Simulation summary

According to r²SCAN, a neutral vacancy on the vanadium sublattice in VNbO4 [No. 15] (24-atom cell, from the pure elements) has a formation energy of 4.22 eV.
At the TPSS level, a 2D form of SnTeS4 [No. 31] (3 layers) shows a calculated band gap of 0.85 eV.
According to PET-OMat-S (machine-learned potential), Si substituting for Ga (next to 4 N) in Ga3N2As [P63mc] (1 in 24) has a substitution energy of 0.33 eV.
According to GGA-PBEsol, ordered Mg0.5Hg0.5Se0.25S0.75 [No. 6] has a bulk modulus of 55 GPa.